According to optB86b-vdW, Ga1 S1 Si1 in R-3m, No. 166 has a mean atomic volume of 21.6 Å3/atom.
At the r2SCAN+rVV10 level, the cadmium antimonide Cd13Sb10 in P1, No. 1 shows a crystal binding energy relative to isolated atoms of 2.02 eV/atom.